Compound  Method  Result
As migration along the Si⁰–Si²⁺–O path at the Si(001)/SiO$_{2}$ interface under -1.2% strain (model A, entry 32, Si–Si distance 2.36 Å, Si–O–Si angle 142°)  r2SCAN (VASP, relaxed, arrangements: 3, repeats: 1x2x1, spin orbit: False)  reaction energy of the hop 0.210 eV
As_Si at the a-Mo$_{0.33}$Si$_{0.67}$/Si contact (sample 1, plane 1, site 2, neighbours: 2 Mo, 3 Si)  HSE06 (VASP, unrelaxed, k points: 2)  E$_{seg}$ relative to the bulk -0.49 eV; electron barrier height shift -0.078 eV
a Σ5(310) grain boundary in Mo with S in hole 1 and S in hole 3  r2SCAN (our DFT code, on a learned potential's structure, mesh ang: 32)  segregation energy normalized by the number of defects -2.41 eV
+5%-strained palladium (111) surface with adsorbed O atoms  RPA (VASP)  O chemisorption energy at 1/4 ML -1.53 eV
a (11-21) grain boundary in Ru with C in hole 1  r2SCAN (our DFT code, on a learned potential's structure, cutoff ev: 520, lead ang: 32, mesh ang: 28, transmission mesh ang: 130)  specific resistance AR 0.646 fΩ m²
Si-site Sn at the junction of amorphous Ti$_{0.33}$(Si,Ge)0.67 with Si$_{0.5}$Ge$_{0.5}$ (sample no. 2, layer 1, site no. 1, local environment: 2 Ge, 2 Si)  r²SCAN  change in volume relative to the undoped structure 7.57 Å3; energy remaining after the dopant is removed 0.00084 eV; residual volume change after dopant removal (absolute value) 0.16 Å3
Sb for Si in plane 2 (site 4, with 1 Ti and 4 Si as neighbours) at a contact of amorphous Ti0.50Si0.50 on Si, sample 15  r²SCAN  change in volume relative to the undoped structure 9.77 Å3; energy remaining after the dopant is removed 0.0014 eV; residual volume change after dopant removal (absolute value) 0.084 Å3
oxygen on Ru(0001)  r2SCAN (VASP, free layers: 2, k points: 12, layers: 6, spin orbit: False)  O chemisorption energy at 1/4 ML -3.16 eV; vertical vibrational frequency of oxygen at a coverage of 1/4 monolayer 495 cm^-1
Si-site B at the junction of amorphous Ti$_{0.62}$(Si,Ge)0.38 with Si$_{0.5}$Ge$_{0.5}$ (sample no. 1, layer 3, site no. 2, local environment: 2 Ge, 2 Si)  r2SCAN (VASP, unrelaxed)  E$_{seg}$ relative to the bulk -0.17 eV; electron barrier height shift 0.450 eV
a-Hf$_{0.50}$Si$_{0.50}$/Si (contact sample 1, dopant: B_Si, plane 4, site 2, NN: 4 Si)  r2SCAN (our DFT code, on VASP's structure, spin orbit: False)  E$_{seg}$ relative to the bulk -0.37 eV; electron barrier height shift 0.840 eV
Σ19(116) grain boundary in Mo with O in hole 3 and S for its roomy atom and O for its tight atom  r²SCAN  segregation energy normalized by the number of defects -2.17 eV; specific grain-boundary energy -1.25 J/m²; excess volume 1.20 Å
O$_{ads}$ on Pt(111) covered with one monolayer of Rh and then dosed with 1000 L of O$_{2}$ at 400 K  BEEF-vdW (VASP)  differential adsorption energy ΔE$_{diff}$ of the last O adatoms -1.44 eV; average E$_{ads}$ of O -1.83 eV
As for Si in plane 2 (site 2, with 2 Ge and 2 Si as neighbours) at a contact of amorphous Ti0.50(Si,Ge)0.50 on Si0.5Ge0.5, sample 12  r²SCAN  change in volume relative to the undoped structure 3.70 Å3; energy remaining after the dopant is removed 0.0013 eV; residual volume change after dopant removal (absolute value) 0.23 Å3
Σ = 9 (221) CSL boundary in copper containing an interstitial C atom at site 1 and O in place of the loosely packed host atom  PET-MAD (a learned potential)  segregation energy normalized by the number of defects -0.8 eV; specific grain-boundary energy -0.46 J/m²; excess volume 1.10 Å
oxygen on a monolayer of Ir on Ir on Pd(111) at +0.6% strain  r2SCAN (VASP, free layers: 3, k points: 12, layers: 6)  O chemisorption energy at 1/4 ML -1.90 eV
Cu Σ5(310) grain boundary (structure 2) with C at interstitial site 1 and S substituted at the tight site  PET-MAD (a learned potential)  segregation energy normalized by the number of defects -0.46 eV; specific grain-boundary energy 0.55 J/m²; excess volume 1.11 Å